Calculated properties

At the r2SCAN meta-GGA level, gallium tin iridium sulfide (GaSnIrS2) (Cm) shows an electric field gradient V_zz at Ir of 7.20 ×10²¹ V/m², a η of the EFG at Ir of 0.30, a magnitude of e²qQ/h at the Ir site of 142 MHz and a highest ν_NQR(Ir) of 72.1 MHz. At the r2SCAN+SOC level, intermetallic Fe3Ir (P63/mmc) shows a MCA energy of 1.0 meV per magnetic atom.